{"compound": "P4Rb6V", "space_group": "P6_3mc", "method": "r2SCAN+rVV10", "plasma frequency [eV]": 0.49, "rms band velocity at the Fermi level [×10⁵ m/s]": 0.55, "figure of merit ρ0λ [×10⁻¹⁶ Ω m²]": 130, "ωp,min [eV]": 0.45, "Drude plasma energy (maximum over directions) [eV]": 0.57, "ρλ product along the best axis [×10⁻¹⁶ Ω m²]": 100}
{"compound": "Mo6S8Yb", "space_group": "R-3", "method": "r²SCAN", "plasma frequency [eV]": 1.39, "rms band velocity at the Fermi level [×10⁵ m/s]": 1.21, "figure of merit ρ0λ [×10⁻¹⁶ Ω m²]": 37.8, "ωp,min [eV]": 1.26, "Drude plasma energy (maximum over directions) [eV]": 1.61, "ρλ product along the best axis [×10⁻¹⁶ Ω m²]": 28.0}
{"compound": "Hg2Ho", "space_group": "P6/mmm", "method": "r²SCAN", "plasma frequency [eV]": 5.63, "rms band velocity at the Fermi level [×10⁵ m/s]": 7.56, "figure of merit ρ0λ [×10⁻¹⁶ Ω m²]": 12.4, "ωp,min [eV]": 4.89, "Drude plasma energy (maximum over directions) [eV]": 6.87, "ρλ product along the best axis [×10⁻¹⁶ Ω m²]": 8.25}
{"compound": "CoLa2Mg2", "space_group": "P4/mmm", "method": "r²SCAN", "plasma frequency [eV]": 3.50, "rms band velocity at the Fermi level [×10⁵ m/s]": 4.11, "figure of merit ρ0λ [×10⁻¹⁶ Ω m²]": 18.1, "ωp,min [eV]": 3.05, "Drude plasma energy (maximum over directions) [eV]": 3.71, "ρλ product along the best axis [×10⁻¹⁶ Ω m²]": 16.8}
{"compound": "Ag3Au3Mg2", "space_group": "Immm", "method": "r²SCAN", "plasma frequency [eV]": 6.95, "rms band velocity at the Fermi level [×10⁵ m/s]": 10.9, "figure of merit ρ0λ [×10⁻¹⁶ Ω m²]": 11.4, "ωp,min [eV]": 6.63, "Drude plasma energy (maximum over directions) [eV]": 7.16, "ρλ product along the best axis [×10⁻¹⁶ Ω m²]": 10.7}
{"compound": "In4Y5Zn", "space_group": "P4/mmm", "method": "r²SCAN", "plasma frequency [eV]": 3.22, "rms band velocity at the Fermi level [×10⁵ m/s]": 4.90, "figure of merit ρ0λ [×10⁻¹⁶ Ω m²]": 28.0, "ωp,min [eV]": 2.09, "Drude plasma energy (maximum over directions) [eV]": 3.66, "ρλ product along the best axis [×10⁻¹⁶ Ω m²]": 21.4}
{"compound": "NpSbTe", "space_group": "P4/nmm", "method": "r2SCAN+rVV10", "plasma frequency [eV]": 1.88, "rms band velocity at the Fermi level [×10⁵ m/s]": 4.60, "figure of merit ρ0λ [×10⁻¹⁶ Ω m²]": 77.4, "ωp,min [eV]": 0.81, "Drude plasma energy (maximum over directions) [eV]": 2.23, "ρλ product along the best axis [×10⁻¹⁶ Ω m²]": 59.6}
{"compound": "Cu6O8Sc", "space_group": "Fm-3m", "method": "r²SCAN", "plasma frequency [eV]": 0.99, "rms band velocity at the Fermi level [×10⁵ m/s]": 2.22, "figure of merit ρ0λ [×10⁻¹⁶ Ω m²]": 122, "transport spin polarisation [%]": -49}
{"compound": "CaGa4Rh", "space_group": "Pmma", "method": "r²SCAN", "plasma frequency [eV]": 3.86, "rms band velocity at the Fermi level [×10⁵ m/s]": 6.97, "figure of merit ρ0λ [×10⁻¹⁶ Ω m²]": 24.6, "ωp,min [eV]": 3.23, "Drude plasma energy (maximum over directions) [eV]": 4.74, "ρλ product along the best axis [×10⁻¹⁶ Ω m²]": 17.1}
{"compound": "Cu2GaSc2", "space_group": "P4/mbm", "method": "r²SCAN", "plasma frequency [eV]": 4.56, "rms band velocity at the Fermi level [×10⁵ m/s]": 4.38, "figure of merit ρ0λ [×10⁻¹⁶ Ω m²]": 11.0, "ωp,min [eV]": 3.77, "Drude plasma energy (maximum over directions) [eV]": 5.82, "ρλ product along the best axis [×10⁻¹⁶ Ω m²]": 6.73}
{"compound": "Cu2YZr", "space_group": "P4/mmm", "method": "r²SCAN", "plasma frequency [eV]": 3.61, "rms band velocity at the Fermi level [×10⁵ m/s]": 3.68, "figure of merit ρ0λ [×10⁻¹⁶ Ω m²]": 15.6, "ωp,min [eV]": 2.74, "Drude plasma energy (maximum over directions) [eV]": 3.98, "ρλ product along the best axis [×10⁻¹⁶ Ω m²]": 13.0}
{"compound": "Ga2LaMg2", "space_group": "P4/mmm", "method": "r²SCAN", "plasma frequency [eV]": 5.10, "rms band velocity at the Fermi level [×10⁵ m/s]": 6.81, "figure of merit ρ0λ [×10⁻¹⁶ Ω m²]": 13.7, "ωp,min [eV]": 4.73, "Drude plasma energy (maximum over directions) [eV]": 5.77, "ρλ product along the best axis [×10⁻¹⁶ Ω m²]": 11.7}
{"compound": "YCm4N5", "space_group": "I4/m", "method": "r²SCAN", "plasma frequency [eV]": 1.71, "rms band velocity at the Fermi level [×10⁵ m/s]": 4.73, "figure of merit ρ0λ [×10⁻¹⁶ Ω m²]": 85.0, "ωp,min [eV]": 1.67, "Drude plasma energy (maximum over directions) [eV]": 1.73, "ρλ product along the best axis [×10⁻¹⁶ Ω m²]": 83.3}
{"compound": "Al3C3Hf2Ti4", "space_group": "C2/c", "method": "r²SCAN", "plasma frequency [eV]": 2.72, "rms band velocity at the Fermi level [×10⁵ m/s]": 3.44, "figure of merit ρ0λ [×10⁻¹⁶ Ω m²]": 25.2, "ωp,min [eV]": 1.62, "Drude plasma energy (maximum over directions) [eV]": 3.15, "ρλ product along the best axis [×10⁻¹⁶ Ω m²]": 19.7}
{"compound": "Ca3Ni7Sn2", "space_group": "R-3m", "method": "r²SCAN", "plasma frequency [eV]": 3.21, "rms band velocity at the Fermi level [×10⁵ m/s]": 3.70, "figure of merit ρ0λ [×10⁻¹⁶ Ω m²]": 18.8, "ωp,min [eV]": 1.98, "Drude plasma energy (maximum over directions) [eV]": 4.81, "ρλ product along the best axis [×10⁻¹⁶ Ω m²]": 8.89}
{"compound": "AuGa4IrSc2", "space_group": "Amm2", "method": "r²SCAN", "plasma frequency [eV]": 3.89, "rms band velocity at the Fermi level [×10⁵ m/s]": 5.24, "figure of merit ρ0λ [×10⁻¹⁶ Ω m²]": 18.2, "ωp,min [eV]": 3.02, "Drude plasma energy (maximum over directions) [eV]": 4.82, "ρλ product along the best axis [×10⁻¹⁶ Ω m²]": 12.2}
{"compound": "CaY2S3", "space_group": "P-3m1", "method": "r²SCAN", "plasma frequency [eV]": 3.43, "rms band velocity at the Fermi level [×10⁵ m/s]": 5.55, "figure of merit ρ0λ [×10⁻¹⁶ Ω m²]": 25.8, "ωp,min [eV]": 1.78, "Drude plasma energy (maximum over directions) [eV]": 4.01, "ρλ product along the best axis [×10⁻¹⁶ Ω m²]": 19.3}
{"compound": "Y2WRu5B2", "space_group": "P4/mbm", "method": "r²SCAN", "plasma frequency [eV]": 3.40, "rms band velocity at the Fermi level [×10⁵ m/s]": 3.50, "figure of merit ρ0λ [×10⁻¹⁶ Ω m²]": 16.5, "ωp,min [eV]": 2.79, "Drude plasma energy (maximum over directions) [eV]": 4.37, "ρλ product along the best axis [×10⁻¹⁶ Ω m²]": 10.2}
{"compound": "Ba2Rh5Sn4", "space_group": "Fmmm", "method": "r²SCAN", "plasma frequency [eV]": 2.96, "rms band velocity at the Fermi level [×10⁵ m/s]": 3.90, "figure of merit ρ0λ [×10⁻¹⁶ Ω m²]": 24.2, "ωp,min [eV]": 1.71, "Drude plasma energy (maximum over directions) [eV]": 4.37, "ρλ product along the best axis [×10⁻¹⁶ Ω m²]": 12.0}
{"compound": "As4Sc3Zr", "space_group": "Cmmm", "method": "r²SCAN", "plasma frequency [eV]": 4.03, "rms band velocity at the Fermi level [×10⁵ m/s]": 7.35, "figure of merit ρ0λ [×10⁻¹⁶ Ω m²]": 22.4, "ωp,min [eV]": 3.98, "Drude plasma energy (maximum over directions) [eV]": 4.09, "ρλ product along the best axis [×10⁻¹⁶ Ω m²]": 21.9}
{"compound": "Ca2Mg", "space_group": "P4/mmm", "method": "r²SCAN", "plasma frequency [eV]": 4.34, "rms band velocity at the Fermi level [×10⁵ m/s]": 5.36, "figure of merit ρ0λ [×10⁻¹⁶ Ω m²]": 15.0, "ωp,min [eV]": 4.17, "Drude plasma energy (maximum over directions) [eV]": 4.43, "ρλ product along the best axis [×10⁻¹⁶ Ω m²]": 14.9}
{"compound": "Ga2NaPt2", "space_group": "P4/mbm", "method": "r²SCAN", "plasma frequency [eV]": 5.41, "rms band velocity at the Fermi level [×10⁵ m/s]": 8.49, "figure of merit ρ0λ [×10⁻¹⁶ Ω m²]": 15.0, "ωp,min [eV]": 5.39, "Drude plasma energy (maximum over directions) [eV]": 5.46, "ρλ product along the best axis [×10⁻¹⁶ Ω m²]": 14.3}
{"compound": "ordered Pd3Ga0.75Al0.25", "space_group": "P4/mmm", "method": "r²SCAN", "plasma frequency [eV]": 4.59, "rms band velocity at the Fermi level [×10⁵ m/s]": 3.85, "figure of merit ρ0λ [×10⁻¹⁶ Ω m²]": 10.4, "ωp,min [eV]": 4.20, "Drude plasma energy (maximum over directions) [eV]": 4.77, "ρλ product along the best axis [×10⁻¹⁶ Ω m²]": 9.83}
{"compound": "B2La3N3Pt2", "space_group": "I4/mmm", "method": "r²SCAN", "plasma frequency [eV]": 3.67, "rms band velocity at the Fermi level [×10⁵ m/s]": 6.04, "figure of merit ρ0λ [×10⁻¹⁶ Ω m²]": 22.5, "ωp,min [eV]": 2.81, "Drude plasma energy (maximum over directions) [eV]": 4.03, "ρλ product along the best axis [×10⁻¹⁶ Ω m²]": 18.1}
{"compound": "La8NiRh2C", "space_group": "P2/m", "method": "r²SCAN", "plasma frequency [eV]": 1.71, "rms band velocity at the Fermi level [×10⁵ m/s]": 1.74, "figure of merit ρ0λ [×10⁻¹⁶ Ω m²]": 32.4, "ωp,min [eV]": 1.45, "Drude plasma energy (maximum over directions) [eV]": 2.00, "ρλ product along the best axis [×10⁻¹⁶ Ω m²]": 24.4}
{"compound": "SrCa2Zn", "space_group": "Cmcm", "method": "r²SCAN", "plasma frequency [eV]": 2.84, "rms band velocity at the Fermi level [×10⁵ m/s]": 3.37, "figure of merit ρ0λ [×10⁻¹⁶ Ω m²]": 22.9, "ωp,min [eV]": 2.31, "Drude plasma energy (maximum over directions) [eV]": 3.20, "ρλ product along the best axis [×10⁻¹⁶ Ω m²]": 19.2}
{"compound": "Ag2F6NaZn", "space_group": "P2_1/c", "method": "r²SCAN", "plasma frequency [eV]": 0.71, "rms band velocity at the Fermi level [×10⁵ m/s]": 1.25, "figure of merit ρ0λ [×10⁻¹⁶ Ω m²]": 131, "ωp,min [eV]": 0.20, "Drude plasma energy (maximum over directions) [eV]": 1.14, "ρλ product along the best axis [×10⁻¹⁶ Ω m²]": 51.7}
{"compound": "Cu3GeMg2", "space_group": "R-3m", "method": "r²SCAN", "plasma frequency [eV]": 6.16, "rms band velocity at the Fermi level [×10⁵ m/s]": 9.39, "figure of merit ρ0λ [×10⁻¹⁶ Ω m²]": 12.6, "ωp,min [eV]": 6.05, "Drude plasma energy (maximum over directions) [eV]": 6.38, "ρλ product along the best axis [×10⁻¹⁶ Ω m²]": 12.2}
{"compound": "GaPPd6Sr2", "space_group": "R-3m", "method": "r²SCAN", "plasma frequency [eV]": 0.78, "rms band velocity at the Fermi level [×10⁵ m/s]": 3.16, "figure of merit ρ0λ [×10⁻¹⁶ Ω m²]": 332, "ωp,min [eV]": 0.73, "Drude plasma energy (maximum over directions) [eV]": 0.80, "ρλ product along the best axis [×10⁻¹⁶ Ω m²]": 310}
{"compound": "AuCuMgRh", "space_group": "Pmmm", "method": "r²SCAN", "plasma frequency [eV]": 5.43, "rms band velocity at the Fermi level [×10⁵ m/s]": 5.36, "figure of merit ρ0λ [×10⁻¹⁶ Ω m²]": 10.1, "ωp,min [eV]": 4.99, "Drude plasma energy (maximum over directions) [eV]": 5.90, "ρλ product along the best axis [×10⁻¹⁶ Ω m²]": 9.84}
{"compound": "AgCuLa2Si2", "space_group": "P-6m2", "method": "r²SCAN", "plasma frequency [eV]": 2.06, "rms band velocity at the Fermi level [×10⁵ m/s]": 3.73, "figure of merit ρ0λ [×10⁻¹⁶ Ω m²]": 49.5, "ωp,min [eV]": 0.84, "Drude plasma energy (maximum over directions) [eV]": 2.45, "ρλ product along the best axis [×10⁻¹⁶ Ω m²]": 36.3}
{"compound": "TiCo3Zn2", "space_group": "Cmmm", "method": "r²SCAN", "plasma frequency [eV]": 2.21, "rms band velocity at the Fermi level [×10⁵ m/s]": 2.99, "figure of merit ρ0λ [×10⁻¹⁶ Ω m²]": 32.8, "ωp,min [eV]": 1.31, "Drude plasma energy (maximum over directions) [eV]": 2.77, "ρλ product along the best axis [×10⁻¹⁶ Ω m²]": 22.2}